Computed values

We ran OFR2 on CuPt-ordered GaAs0.5Sb0.5 (R3m) and found that its mean atomic volume is 25 Å^3/atom.
We ran HISS on W5Mo4 (I4/mmm) and found that its density of states N(E) averaged over approximately E_F ± 0.2 eV is 0.316 states/eV per atom.
We ran HSE06 on ZrPd2O6 (P-31m) and found that its calculated energy band gap is 2.7 eV.
When calomel (mercurous chloride) is calculated with M06-SX, the calculated E_g (direct) is 4.377 eV.